{"formula": "ordered Ga₀.₂₅Al₀.₇₅P", "sg": "P4̄3m", "case": "Sr replacing Al, chemically ordered alloy", "xc": "r²SCAN", "nearest-neighbor Sr-P distance (charge state +1) [angstrom]": 2.81, "magnitude of the Sr displacement from its lattice site for defect charge +1 [angstrom]": 0.48, "nearest-neighbor Sr-P distance (charge state 0) [angstrom]": 2.78, "magnitude of the Sr displacement from its lattice site for defect charge 0 [angstrom]": 0.39}